DFT results

crystal	symmetry	case	theory	remark	defect formation energy [eV]
Hf2Zr2S5Se3	P3m1	neutral S self-interstitial (S_i), 36-atom supercell, referenced to the pure elements	PBEsol	doubtful: it includes the strain energy of another functional's geometry	0.86
Y6As2SbBi3	P-1	neutral Y vacancy (V_Y) (next to 2 As, 3 Bi and 1 Sb), 36-atom supercell, referenced to the pure elements	MACE-MPA-0 (machine-learned potential)	-	3.86
TaNbSi2P2	P4mm	neutral Si vacancy (V_Si), 24-atom supercell, referenced to the pure elements	PBEsol	-	1.83
Sc2HfInC	P4/mmm	neutral In-on-Sc antisite, 30-atom cell, from the pure elements	r2SCAN	-	2.56
Be12W	I4/mmm	neutral Be vacancy (V_Be) (12-fold site), supercell of 52 atoms, under tungsten-rich conditions	PBEsol	-	1.61
Y2TaPd9	P4/mmm	neutral B interstitial, 24-atom cell, from the pure elements	OFR2	doubtful: it includes the strain energy of another functional's geometry	0.11
Sc7In	Fm-3m	neutral In-on-Sc antisite (In_Sc) (next to 2 In and 10 Sc), supercell of 32 atoms, under scandium-rich conditions	HSE06	doubtful: it includes the strain energy of another functional's geometry	0.26
ordered In0.625Al0.375As	Cm	neutral As vacancy (V_As) (site 7 of 8), 32-atom supercell, referenced to the pure elements	r2SCAN+D3(BJ)	doubtful: it includes the strain energy of another functional's geometry	3.06
Zr5C4N	C2/m	neutral C vacancy (site 2 of 2), 30-atom cell, from the pure elements	PBEsol	doubtful: it relaxed to a cell whose proportions differ from the given one's by over 8%	1.04
MoCoGe4	Pmc21	neutral Mo self-interstitial (Mo_i), 24-atom supercell, referenced to the pure elements	LDA	doubtful: it includes the strain energy of another functional's geometry	2.37
Pb8S5SeTe2	P2/m	neutral Pb-on-S antisite (site 3 of 3), 32-atom cell, from the pure elements	HSE06	doubtful: it includes the strain energy of another functional's geometry	2.98
In5Al2As7	P1	neutral Al vacancy (V_Al) (site 2 of 2), 28-atom supercell, referenced to the pure elements	MACE-MPA-0 (machine-learned potential)	-	2.49
CaLaAuCu	F-43m	neutral Au vacancy (V_Au), 32-atom supercell, referenced to the pure elements	PBEsol	-	1.91
Ge2Si3C3	Amm2	neutral Si vacancy (3-fold site), 32-atom cell, from the pure elements	PBEsol	doubtful	-0.62
Sc8C3O	R-3m	neutral Sc vacancy (next to 2 C and 1 O), 48-atom cell, from the pure elements	SOGGA	doubtful: it includes the strain energy of another functional's geometry	3.55
Ag3SbF12	P-1	neutral F vacancy (V_F) (site 1 of 6), 32-atom supercell, referenced to the pure elements	r2SCAN	-	1.58